First-principles data

formula  symmetry  case  method  density of states within about 0.4 eV of the Fermi energy [states/eV per atom]
AgAl3  Cmmm, #65  neutral vacancy on the aluminum sublattice (next to 2 Ag and 10 Al), 32-atom supercell  PBE  0.363